substitutional S on Al sites at the RhAl(110)/O-terminated α-quartz SiO$_{2}$(0001) coincidence interface (one solute atom per 1.25 nm², matched at 10:6 surface cells, rotated by 0°, SiO2 strained by 0.9% and -1.1%) was studied in GGA-PBEsol (remark: the same calculation in r2SCAN missed its lab check; an idealized interface, with no sites tried inside the SiO2; the partner has distorted; a lower structure may exist; the conductor would break within itself first; the fracture surfaces are metastable; the bare oxygen-rich face may have a lower form), where its Rice-Wang change in work of separation per solute atom, solute on the RhAl fracture surface (negative if embrittling) equals -3.37 eV.
Mo solute at the Σ5(310)[001] STGB in fcc Cu (one solute atom per 0.81 nm²) was studied in GGA-PBEsol (remark: only its sign in r2SCAN was checked against measurements), where its solute-induced change in the work of separation per solute atom in the Rice-Wang model, lowest-energy site on either fracture surface (negative = embrittling) equals 0.40 eV.